First-principles data

Crystal	Space group	Method	Magnetization M [Bohr magnetons per atom]
NaCaPt2Cd	Pmmn	r2SCAN	0.00
cubic NaHfMnH6	F-43m, No. 216	PBE	0.00